Calculations on electron-attachment-induced OH loss from gas-phase Cr(OH)<sub>2</sub> giving Cr(OH)⁻ with PBE0-D3(BJ)//ωB97X-D3(BJ) (remark: not checked against measurements) yield a 0 K thermochemical limit for the reaction of 3.40 eV.
Calculations on the gas-phase dissociative electron attachment e⁻ + InMe(NH3) → In(NH3) + CH3⁻ with B2GP-PLYP-D3(BJ)//ωB97X-D3(BJ) (remark: not checked against measurements) yield a 0 K thermochemical limit for the reaction of 2.27 eV.
Calculations on the gas-phase dissociative ionization e⁻ + EtOH → CH2OH⁺ + CH3 + 2 e⁻ (parent molecule: ethanol) with B2GP-PLYP-D3(BJ)//ωB97X-D3(BJ) (remark: this method's mean absolute error is over its lab check's limit) yield a 0 K thermochemical limit for the reaction of 11.10 eV.
Calculations on the gas-phase dissociative electron attachment e⁻ + NMe2 → MeN=CH2 + H⁻ (parent molecule: dimethylaminyl radical) with CCSD(T)//ωB97X-D3(BJ) (remark: not checked against measurements) yield a 0 K thermochemical limit for the reaction of 0.67 eV.
Calculations on the gas-phase dissociative ionization e⁻ + Zr(NMe2)2 → Zr(NMe2) + NMe2⁺ + 2 e⁻ with r²SCAN-D4//ωB97X-D3(BJ) (remark: not checked against measurements; a ground state's spin is unsure; the ion is taken intact, though it has a lower isomer) yield a 0 K thermochemical limit for the reaction of 12.44 eV.
Calculations on the gas-phase dissociative electron attachment e⁻ + AlFI2 → AlI2⁻ + F with ωB97M-V//ωB97X-D3(BJ) (remark: not checked against measurements) yield a 0 K thermochemical limit for the reaction of 3.70 eV.
Calculations on the gas-phase dissociative electron attachment e⁻ + PCl2(NEtMe) → PCl2⁻ + NEtMe with r²SCAN-D4//ωB97X-D3(BJ) (remark: not checked against measurements) yield a 0 K thermochemical limit for the reaction of 1.35 eV.
Calculations on the gas-phase dissociative ionization e⁻ + Hf(MeCp)2(OMe) → Hf(MeCp)2 + OCH3⁺ (rearranged) + 2 e⁻ with B2GP-PLYP-D3(BJ)//ωB97X-D3(BJ) (remark: not checked against measurements; a ground state's spin is unsure) yield a 0 K thermochemical limit for the reaction of 12.38 eV.
Calculations on the gas-phase dissociative ionization e⁻ + MoMeCl5 → MoMeCl4⁺ (rearranged) + Cl + 2 e⁻ with B2GP-PLYP-D3(BJ)//ωB97X-D3(BJ) (remark: not checked against measurements) yield a 0 K thermochemical limit for the reaction of 9.74 eV.
With PBE0-D3(BJ)//ωB97X-D3(BJ), we obtain for electron-attachment-induced PH<sub>3</sub> loss from gas-phase Ru(CO)<sub>4</sub>(PH<sub>3</sub>) giving Ru(CO)<sub>4</sub>⁻ (remark: not checked against measurements) a 0 K thermochemical limit for the reaction of -0.64 eV.
Calculations on the gas-phase dissociative electron attachment e⁻ + Ir(EtCp)(CO) → Ir(EtCp)⁻ + CO with PBE0-D3(BJ)//ωB97X-D3(BJ) (remark: not checked against measurements; a ground state's spin is unsure) yield a 0 K thermochemical limit for the reaction of 2.07 eV.
Calculations on the gas-phase dissociative ionization e⁻ + GeMe3Br → GeMe3⁺ + Br + 2 e⁻ with r²SCAN-D4//ωB97X-D3(BJ) (remark: not checked against measurements) yield a 0 K thermochemical limit for the reaction of 10.22 eV.
With ωB97M-V//ωB97X-D3(BJ), we obtain for the electron-induced dipolar dissociation of gaseous IrO<sub>2</sub>H<sub>2</sub> into H⁻ and IrO<sub>2</sub>H⁺ (remark: not checked against measurements) a 0 K thermochemical limit for the reaction of 12.03 eV.
With ωB97M-V//ωB97X-D3(BJ), we obtain for the gas-phase ion-pair formation e⁻ + ZnMe(nBu) → ZnMe⁻ + nBu⁺ (rearranged) + e⁻ (remark: not checked against measurements) a 0 K thermochemical limit for the reaction of 9.08 eV.
Calculations on the gas-phase dissociative ionization e⁻ + CoCp(C2H4)2 → Co(C2H4)2 + Cp⁺ + 2 e⁻ with B2GP-PLYP-D3(BJ)//ωB97X-D3(BJ) (remark: not checked against measurements; the double hybrid and the other functionals disagree) yield a 0 K thermochemical limit for the reaction of 12.96 eV.
With CCSD(T)//ωB97X-D3(BJ), we obtain for the loss of H⁻ from AlH(SiH<sub>3</sub>) on gas-phase electron attachment to leave neutral Al(SiH<sub>3</sub>) (remark: not checked against measurements) a 0 K thermochemical limit for the reaction of 1.41 eV.